Simulation summary

- H2 adsorbed on bare rutile-phase SnO2(110), non-dissociative adsorption, θ = 0.78 nm⁻²: r²SCAN+rVV10 (remark: at best metastable, as a reacted form is lower in r2SCAN+rVV10) shortest non-bonded adsorbate H to surface Sn distance 2.52 Å, maximum change in H–H bond length upon adsorption 0.014 Å